Simulation summary

formula, space group, case, functional, remark, result
gas-phase reaction Ru(EtCp)(dmpd) + C6H5OH → Ru(OC6H5)(dmpd) + EtCpH, -, "second reactant: a molecular model of a phenolic hydroxyl; surface modeled: an oxidised carbon mask, or a resist; EtCpH: 1-ethylcyclopentadiene, dmpd: 2,4-dimethylpentadienyl", ωB97X-D3(BJ), -, entropy change of the reaction at 298 K and 1 bar 28.7 J/(mol K); ZPE correction to ΔH_rxn -5.2 kJ mol⁻¹
B + S system (two neutral atoms in free space), -, "lowest electronic state found, relative to the separate atoms", scalar-relativistic ωB97M-V, not checked against measurements, pair interaction energy at an interatomic distance of 0.7 Å 91.36 eV; pair interaction energy at an interatomic distance of 0.8 Å 58.59 eV; pair interaction energy at an interatomic distance of 0.9 Å 35.37 eV; pair interaction energy at an interatomic distance of 1 Å 19.11 eV; pair interaction energy at an interatomic distance of 1.1 Å 8.365 eV; pair interaction energy at an interatomic distance of 1.2 Å 1.638 eV
the gas-phase dissociative ionization e⁻ + BF(NH3) → BF + NH3⁺ + 2 e⁻, -, -, PBE0-D3(BJ)//ωB97X-D3(BJ), not checked against measurements, thermochemical reaction threshold ΔE(0 K) 10.09 eV
NiAl bicrystal (CsCl structure type) with Al atoms replaced by Cl at its Σ9 (221)[11̄0] symmetric tilt boundary, -, 4.06 solute atoms per nm², LAK + Landauer transport, the same calculation in r2SCAN missed its lab check on pure metals' clean boundaries; a lower structure may exist; may not be converged, added area-specific resistance vs. the undoped boundary 0.42 fΩ m²; RA 1.60 fΩ m²; mean electron reflection probability 62.9 %; Landauer conductance per unit area 0.3928 ×10¹⁵ S/m²
substitutional P impurity at a lattice site 4.5 Å beneath the (0001) surface of Ti, -, -, r2SCAN+rVV10 on rescaled rev-vdW-DF2 geometries, "the same calculation in rev-vdW-DF2 missed its lab check on pure metals; magnetic, but relaxed without spin", "P-on-Ti defect formation energy E_f (chemical potentials: gas-phase PH₃ − 3/2 H₂ for P, elemental solid for Ti) -2.30 eV"
Au₂HfAl, "Fm3̄m, #225", r2SCAN structure, r2SCAN with spin–orbit coupling + Boltzmann transport with a constant mean free path, the same calculation in r2SCAN missed its lab check; the lattice has imaginary phonons at 295 K in one or more functionals, apparent charge-carrier density from the modulus of the mean Hall constant at 295 K 1.66 ×10²² cm⁻³; carrier Hall mobility normalised to a mean free path of 1 nm at 295 K 2.75 cm² V⁻¹ s⁻¹
InGaZnO₄ (amorphous), -, "O atom (bonded to 1 In and 3 Zn; 3.90 Å from the defect) at an O vacancy holding one H (charge +1; as H on metal; the missing O was bonded to 1 In, 1 Ga and 1 Zn; nearest metals Ga at 1.8 Å, Zn at 2.1 Å, In at 2.4 Å, Zn at 3.0 Å and Ga at 3.5 Å)", HSE06 on r2SCAN geometries, such values missed their lab check; a learned potential made the glass; includes a lasting rearrangement of the glass, ¹⁷O quadrupolar coupling constant C_Q 1.86 MHz
gaseous SiCpMe2⁻, -, "singlet, anion of: (cyclopentadienyl)dimethylsilicon", ωB97X-D3(BJ), -, zero-point energy 4.243 eV
amorphous Si₃N₄ surface with 4.3 NH₂ nm⁻² and 4.3 NH nm⁻², -, "reaction Mo(CO)6 → MoC6O6(NH2)* (in which the surface's Si-N bond parts, with what it took from the surface in brackets) at a full inhibitor layer of trichloro(propyl)silane (bound by Si(nPr)Cl3 + H* → SiC3H7Cl2* + HCl; 2.6 per nm²), less one molecule per cell,, 1.16 nm² cell, gas at 10 Pa", transition-state theory on ωB97M-V//r2SCAN+rVV10, "not checked against measurements; from a constrained structure, not a true saddle; its edge-sharing tetrahedra may be unusually reactive; one patch of a glass that a learned potential made; the slab has a lower form; with estimated vibrations", "log10 of the first-order rate constant for reaction of the adsorbed species, in s⁻¹, at 250 °C -9.1"
amorphous indium gallium zinc oxide with an atomic ratio of In:Ga:Zn = 3:1:2, -, "In atom (bonded to 5 O; 3.99 Å from the defect) at interstitial H (charge -1; as a hydroxyl; nearest metals In at 2.7 Å, In at 2.8 Å, In at 2.8 Å, Ga at 2.9 Å and Zn at 3.3 Å)", LAK on r2SCAN geometries, "such values missed their lab check, which had only other elements; a learned potential made the glass; it may ionize in a larger cell; metals trap two of the electrons, and in HSE06 such forms are almost never as stable as charge +1", indium-115 quadrupolar coupling C_Q 285 MHz
reaction chd* → cyclo[CH2CHCHCHCHCH]* + H* on Ru(0001) precovered with 1.9 (EtCp) per nm², -, "1.59 nm² cell, chd: 1,3-cyclohexadiene", harmonic transition-state theory on optB88-vdW//rev-vdW-DF2, "the same calculation in rev-vdW-DF2 missed its lab check on clean surfaces' barriers; may be too fast, as any rise to the separated fragments isn't counted", base-10 logarithm of the forward reaction rate constant in s⁻¹ at 200 °C 9.9; base-10 logarithm of the forward reaction rate constant in s⁻¹ at 300 °C 10.4; base-10 logarithm of the forward reaction rate constant in s⁻¹ at 400 °C 10.8
the gas-phase dissociation ZrCpH3⁻ → ZrH3⁻ + Cp, -, -, ωB97M-V//ωB97X-D3(BJ), not checked against measurements; a ground state's spin is unsure, ΔE_diss(0 K) 4.63 eV
"Ce-substituted Pca2₁ ZrO₂, 6.25% of cation sites", -, "(111) film at +3% biaxial strain, one quasi-random Zr30Ce2O64 cell", LDA, not checked against measurements, unit-cell dimension a 5.289 Å; unit-cell parameter b 5.110 Å; c-axis lattice parameter 5.107 Å
amorphous HfO2 with 6.7 OH per nm², -, "reaction Hf(NMe2)4 → HfC8H24N4(H)* (in which the surface's O-H bond parts, with what it took from the surface in brackets; Hf(NMe2)4 = tetrakis(dimethylamido)hafnium) at a full inhibitor layer of pivalic acid (bound by tBuCOOH + OH* → C5H9O2* + H2O; 3.3 per nm²), less one molecule per cell,, 1.19 nm² cell", rev-vdW-DF2//r2SCAN+rVV10, not checked against measurements; an unconfirmed saddle; one patch of a glass that a learned potential made, "transition-state level, with the zero of energy at the separated reactants -0.09 eV; ETS − EIS, with the adsorbed state as initial state (IS) 0.74 eV; change in transition-state energy due to the inhibitor (inhibited − uninhibited, most favorable site on each) 1.78 eV"
"freestanding (001)-oriented ZrO₂ thin film 8 cation layers thick, cut from the ferroelectric orthorhombic Pca2_1 phase", -, "polar axis c, with 2 × (O replaced by 2 F) on each face per 27 Å² cell, faces named by its polarization as cut", r2SCAN+rVV10, "not checked against measurements; the film left that phase as it relaxed, and what it became depends on the search", ⟨M–F⟩ bond length of 2-coordinated F at the positive polar (P⁺) termination 2.12 Å; average Bader charge of 2-fold coordinated F on the positive polar surface -0.75 e; ⟨M–O⟩ bond length of 3-coordinated O at the positive polar (P⁺) termination 2.08 Å; average Bader charge of 3-fold coordinated O on the positive polar surface -1.29 e
gas-phase dissociation AlCl2(SMe)⁻ → AlCl2 + SMe⁻, -, -, ωB97M-V//ωB97X-D3(BJ), not checked against measurements, ΔE_diss(0 K) 2.99 eV
gaseous Fe(C4H6)(CO)2, -, name: (butadiene)dicarbonyliron, ωB97M-V without VV10//ωB97X-D3(BJ), a ground state's spin is unsure, net dipole moment 0.71 D
the reaction Cu(CH3)* + H* → Cu* + CH4* on Al-terminated θ-CuAl2(001), -, -, RPBE//rev-vdW-DF2, "the saddle is only one stage's, and another may be higher; a lower minimum lies just before the saddle; DFT didn't follow the whole path", transition-state energy relative to the separately adsorbed reactants 0.77 eV
an adlayer of Cp on Ni/Si-terminated NiSi(010) (axes b < a < c), -, 1.73 nm² cell, r2SCAN+rVV10//rev-vdW-DF2, not checked against measurements, "average formation energy per adsorbate at a coverage of 0.6 nm⁻², relative to gas-phase CH₄ and H₂ 4.58 eV; average formation energy per adsorbate at a coverage of 1.2 nm⁻², relative to gas-phase CH₄ and H₂ 4.69 eV; average formation energy per adsorbate at a coverage of 1.7 nm⁻², relative to gas-phase CH₄ and H₂ 4.77 eV; average formation energy per adsorbate at a coverage of 2.3 nm⁻², relative to gas-phase CH₄ and H₂ 4.95 eV; average formation energy per adsorbate at a coverage of 2.9 nm⁻², relative to gas-phase CH₄ and H₂ 5.18 eV; average formation energy per adsorbate at a coverage of 3.5 nm⁻², relative to gas-phase CH₄ and H₂ 5.47 eV"
amorphous indium gallium oxide with an atomic In:Ga ratio of 2:1, -, "O atom (bonded to 4 In; 3.64 Å from the defect) at an O vacancy (charge +2; the missing O was bonded to 3 In and 1 Ga; nearest metals In at 2.1 Å, Ga at 2.1 Å, In at 2.4 Å, In at 2.7 Å and Ga at 3.1 Å)", HSE06 on r2SCAN geometries, such values missed their lab check; a learned potential made the glass, ¹⁷O quadrupolar coupling constant C_Q 2.94 MHz
clean (111) facet of Cu, -, "reaction RuO4 → RuO4* (between the inhibitors) at a full inhibitor layer of trichloro(propyl)silane (bound by Si(nPr)Cl3 → SiC3H7Cl2* + Cl*; 2.0 per nm²), 1.48 nm² cell", rev-vdW-DF2//r2SCAN+rVV10, "not checked against measurements; the inhibitors move aside, over an unknown barrier; the top may be a constrained point on the way into the layer", "transition-state level, with the zero of energy at the separated reactants -0.22 eV; ETS − EIS, with the adsorbed state as initial state (IS) 0.30 eV"
gas-phase reaction SnCl₄ + N₂H₄ → Sn(NH₂NH)Cl₃ + HCl, -, -, ωB97X-D3(BJ), -, r(Sn–N) for the bond formed in the first product 1.99 Å; Mayer's bond order for the new tin-nitrogen bond in the first-listed product 1.05; Hirshfeld charge q(Sn) in the first product 0.59 e; H–Cl internuclear separation for the new bond in the second-listed product 1.28 Å; BO_Mayer(H–Cl) of the new bond in product 2 0.99
amorphous gallium zinc oxide with an atomic Ga:Zn ratio of 2:1, -, "O atom (bonded to 3 Ga; 3.98 Å from the defect) at an O vacancy (charge 0; the missing O was bonded to 3 Ga; nearest metals Ga at 1.4 Å, Ga at 1.6 Å, Ga at 2.3 Å, Zn at 3.2 Å and Ga at 3.3 Å)", HSE06 on r2SCAN geometries, such values missed their lab check; a learned potential made the glass, ¹⁷O quadrupolar coupling constant C_Q 5.95 MHz
gallium mononitride, -, "O-for-N substitution, charge +1, no free-carrier scattering, 1e20 defects/cm³, averaged over directions", r2SCAN + T-matrix and Boltzmann transport, this method missed its lab check on dopants that give free carriers; the defect's scattering is probably a little low, lattice thermal conductivity κL at 200 K 320 W/m-K; lattice thermal conductivity κL at 400 K 144 W/m-K; lattice thermal conductivity κL at 600 K 94.0 W/m-K
the gas-phase reaction YCp2(iBu) → YCp2 + iBu, -, -, PBE0-D3(BJ), not checked against measurements, bond dissociation enthalpy at 298 K 275.4 kJ mol⁻¹; entropy change of the reaction at 298 K and 1 bar 216 J/(mol K)
monoclinic (P21/c) HfO2 with P on 12.5% of the cation sites and compensating vacancies on 3.12% of the cation sites, -, "stress-free, one quasi-random Hf27P4O64 cell", GGA-PBEsol, -, mean static relative permittivity at constant strain 17.8; smallest principal value of εr^S (static) 15.4; intermediate principal static κ at fixed strain 17.3; maximum principal value of the clamped static dielectric tensor (constant strain) 20.6
gaseous titanium tetraiodide (TiI4), -, "I atom (bonded to Ti; one of 4 alike), isolated molecule", PBEsol ΔSCF on r2SCAN+rVV10 geometries, -, vacuum-referenced I 3d5/2 core-level binding energy calibrated against one experimental peak 626.17 eV; I 3d5/2 binding energy shift relative to I bonded to H in gas-phase HI -1.39 eV
"one ruthenium atom on an unsupported hexagonal BN monolayer with a 21.8° tilt boundary of five- and seven-membered rings, with B-B bonds", -, -, r2SCAN+rVV10, not checked against measurements; assumes that the spin changes freely, "energy barrier for penetration through the sheet from above, measured from the landing site 2.55 eV; Ea for penetration of the sheet from below, from the landing site 2.18 eV"
sinoite (disilicon dinitride oxide), -, Fe in an interstitial position, r²SCAN, a lower state may be missing, "no. of unpaired electrons for defect charge +2 4; no. of unpaired electrons for defect charge +1 3; no. of unpaired electrons for defect charge -1 1; no. of unpaired electrons for defect charge -2 0.0; no. of unpaired electrons for defect charge -3 1; on-site magnetic moment of Fe in the +2 charge state, integrated over the PAW sphere 3.62 Bohr magnetons"
4H-carborundum, -, "complex formed by a C vacancy and a F-for-C substitution, 4H polytype, charge 0, spin 1/2, on the quasi-cubic site of C and the quasi-cubic site of C, about C1 symmetry, nucleus: Si with 3 C at 1.83 to 1.86 Å, with the most spin", r2SCAN on HSE06 geometries, -, N↑ − N↓ in the atom's Voronoi cell 0.443 electrons
"atomic Cl adsorbed on Si0.5Ge0.5(100), with OH on each dimer's Si and H on its Ge, on alternate sides of the row", -, coverage 0.82 per nm², r2SCAN+rVV10, one random arrangement of the alloy; a bond of the surface opens, sum of the net atomic Bader charges over the adsorbate -0.80 e; vacuum level shift ΔE_vac due to adsorption 0.07 eV; size of the Hirshfeld-partitioned spin moment on the adsorbed species 0.00 Bohr magnetons
α-AlF₃(011̄2) with one extra AlF₃ formula unit, -, "ligand transfer F* + SiCl4 → Cl* + SiFCl3, which hands Cl to the added Al atom (originally bonded to 5 F; already with 2 Cl in place of as many F), 1.92 nm² cell", HSE06-D3(BJ)//r2SCAN+rVV10, r2SCAN+rVV10 missed its lab check on barriers; a higher saddle may lie on the way; other bonds change too; the barrier may be largely the molecule's release from another site, reverse barrier height referenced to the adsorbed products 0.81 eV